Fe4AsP3Te4 (No. 1) was studied in MACE-MPA-0 (machine-learned potential), where its average volume per atom equals 17 Å³/atom.

In experiments on unstrained HfO2 (phase not stated), the smallest direct gap is 5.9 eV. HfO2 (No. 29) (under uniaxial strain of -3% in the [010] direction) was studied in DFT-HSE06, where its calculated lowest direct bandgap equals 6.155 eV.

Ga4B3As7 (R3m) was studied in DFT-r2SCAN, where its hole effective mass mh* harmonically averaged over directions equals 0.155 m_e.

HfAuAl (No. 194) was studied in WC, where its heat of formation equals -0.6 eV per atom.

Within DFT-r2SCAN, SrCa5P3At3 (No. 8) (under 3 GPa) is found to have a static dielectric constant ε0 of 11.

Nb4Rh4Sn3Sb (No. 215) (ε_biax = -1% in the (111) plane) was studied in DFT (LDA), where its N(E) within ~0.4 eV of EF equals 0.862 states/eV per atom.

Within PET-OMat-S (machine-learned potential), InGaTe2 (No. 8) is found to have an average volume per atom of 33 Å³/atom.

Within DFT (LDA), MgCd2HgTe4 (No. 111) (under 2 GPa) (remark: without LO-TO splitting) is found to have a highest-frequency Γ mode without LO–TO splitting of 278 1/cm.

TaNiCuAl (F-43m) (on the lattice of TaIrCuAl) was studied in DFT-r2SCAN, where its average nearest-neighbor distance ⟨dNN⟩ equals 2.666 Å and its mean distance between the nickel site and the 8 closest atoms equals 2.666 Å.

Within rVV10, W2SSe3 (P3m1) (remark: doubtful: it relaxed to a cell whose proportions differ from the given one's by over 8%) is found to have a calculated VBM–CBM gap of 0.9 eV.

RhPt2Pd (No. 123) was studied in DFT-r2SCAN, where its calculated VBM–CBM gap equals 0.0 eV.

Within DFT-PBEsol, Zn3SeTe2 (No. 44) is found to have a lowest ω_opt(Γ) (< 0 if imaginary) of 53.54 1/cm.